{"compound": "MoN", "space_group": "Pnma", "system": "B bound to the Mo vacancy, B adjacent to 3 N", "method": "r2SCAN", "shortest boron-nitrogen distance [angstrom]": 1.49, "distance from B to the nearest ideal Mo lattice site (vacant) [angstrom]": 0.91}